Calculated properties

Calculations on CaRu2S4O2 (C2) with DFT-PBEsol yield a softest optical mode frequency at q = 0 (negative if unstable) of 33.18 cm⁻¹. Calculations on Mo6RuAlC4 (P-6m2) with DFT-PBEsol yield a softest optical mode frequency at q = 0 (negative if unstable) of 51.25 cm⁻¹. Calculations on TiRh4 (I4/mmm) (on the lattice of CrRh4) with MACE-MPA-0 (machine-learned potential) yield a softest optical mode frequency at q = 0 (negative if unstable) of 88.73 cm⁻¹. With GFN1-xTB (tight binding), we obtain for In5N4Sb (I-4) a softest optical mode frequency at q = 0 (negative if unstable) of 40.17 cm⁻¹. With DFT (LDA), we obtain for VGa (Cmcm) a softest optical mode frequency at q = 0 (negative if unstable) of 29.60 cm⁻¹. With DFT-PBEsol, we obtain for wurtzite HgSe a softest optical mode frequency at q = 0 (negative if unstable) of 20.30 cm⁻¹. Calculations on Ge2STe (R3m, #160) (at 2 GPa) with rVV10 yield a softest optical mode frequency at q = 0 (negative if unstable) of 61.48 cm⁻¹. Calculations on CaNiSn2Ge (I4mm, #107) with DFT-PBEsol yield a softest optical mode frequency at q = 0 (negative if unstable) of 83.59 cm⁻¹, a ρab (phonon-limited, 300 K) of 22.82 μΩ-cm, a c-axis electron-phonon resistivity at 300 K of 25.45 μΩ-cm, an electron-phonon mass enhancement parameter λ of 0.326 and a 300 K electron mean free path of 9.509 nm. Calculations on In2Ga2As3Sb (P3m1) (+1.6% uniaxial strain along [1-100], other dimensions held) with DFT (r2SCAN) yield a softest optical mode frequency at q = 0 (negative if unstable) of 31.43 cm⁻¹. Calculations on Zr2AuZn (Pmm2) with PET-OMat-S (machine-learned potential) yield a softest optical mode frequency at q = 0 (negative if unstable) of 74.13 cm⁻¹. Calculations on zincblende SiC (+1.5% biaxial strain in the (111) plane) with DFT-PBEsol yield a softest optical mode frequency at q = 0 (negative if unstable) of 755.7 cm⁻¹. Calculations on CdZnO2 (I-42d, #122) with DFT (r2SCAN) yield a softest optical mode frequency at q = 0 (negative if unstable) of 90.07 cm⁻¹, a mean κ_lat (T = 300 K) of 11.06 W/m-K, a κ_lat ⊥ c at 300 K of 11.29 W/m-K, a κL along the c axis at 300 K of 10.59 W/m-K and a direction-averaged lattice contribution to the thermal conductivity at 300 K with every element isotopically pure of 11.50 W/m-K. Calculations on Sb2Se2Te (R-3m) (-3% uniaxial strain along [11-20], other dimensions held) with PET-OMat-S+D3(BJ) (machine-learned potential) yield a softest optical mode frequency at q = 0 (negative if unstable) of 59.10 cm⁻¹. Calculations on Ga2Al4N3As3 (Cm, #8) (+1.6% uniaxial strain along [100], other dimensions held) with DFT-PBEsol yield a softest optical mode frequency at q = 0 (negative if unstable) of 44.08 cm⁻¹. Calculations on NaSrIrH6 (P3m1, #156) with DFT-PBEsol yield a softest optical mode frequency at q = 0 (negative if unstable) of 90.91 cm⁻¹, an average ε∞ of 4.286, a n∞ (orientational average) of 2.070 and a double refraction (ne − no) of -0.136. With DFT-PBEsol, we obtain for SrAu5 (F-43m, #216) a softest optical mode frequency at q = 0 (negative if unstable) of 39.04 cm⁻¹.